Calculated properties

Formula, Space group, Case, Functional, Result
monoclinic InAlO3, C2/m, -, MACE-MPA-0+D3(BJ) (machine-learned potential), formation energy per atom -2.4 eV/atom
monoclinic Ti3VO8, Cm, "(001)-plane biaxial strain: -3%, cell clamped out of plane", LDA, magnetization M 0.1 μB/atom